Calculated properties

## reaction Ni(CH2CHCH2)(Cp)* → Ni(Cp)* + CH2CHCH2* on Ni-terminated δ-Ni2Si(100) (axes b < a < c) precovered with 22.9 Ni per nm², supercell area of 1.05 nm²
rev-vdW-DF2 results
remark: this method missed its lab check on clean surfaces' barriers; the barrier may be too high, as the path starts above the reactants' lowest state; the program warned about an electronic state; no saddle was found on the path; the clean surface's value is doubtful
coverage-induced shift of the proposed path's energy maximum (vs. clean surface, gas-phase reference): -0.60 eV

## reaction Ni(iPr-dad)2* → Ni(iPr-dad)* + iPr-dad* on Al/Ni-terminated NiAl(110) precovered with 12.2 Al per nm², 1.64 nm² cell, iPr-dad: 1,4-diisopropyl-1,4-diazabutadiene
optB88-vdW//rev-vdW-DF2 results
remark: the same calculation in rev-vdW-DF2 missed its lab check on clean surfaces' barriers; the barrier may be too high, as the path starts above the reactants' lowest state; no saddle was found on the path; it binds differently on the clean surface; the clean surface's value is doubtful
coverage-induced shift of the proposed path's energy maximum (vs. clean surface, gas-phase reference): 0.98 eV

## the reaction Al(CH3)2Cl* → Al(CH3)2* + Cl* on Al/Ir-terminated IrAl(110) precovered with 2.9 PF3 per nm², 1.02 nm² cell
RPBE//rev-vdW-DF2 results
remark: no saddle was found on the path; the clean surface's value is doubtful
coverage-induced shift of the proposed path's energy maximum (vs. clean surface, gas-phase reference): 0.72 eV

## the reaction Si2H6* → SiH3SiH2* + H* on Co/Si-terminated CoSi(100) precovered with 3.4 CO per nm², 1.17 nm² cell
optB88-vdW//rev-vdW-DF2 results
remark: the same calculation in rev-vdW-DF2 missed its lab check on clean surfaces' barriers; no saddle was found on the path; the clean surface's value is doubtful
coverage-induced shift of the proposed path's energy maximum (vs. clean surface, gas-phase reference): -0.30 eV